First-principles data

At the DFT (r2SCAN) level, a neutral nickel vacancy (V_Ni) (site 2 of 3) in Y2Ni4Ga3Si [P-4m2] (relative to the pure elements, supercell of 30 atoms) shows an E_f of 1.0 eV.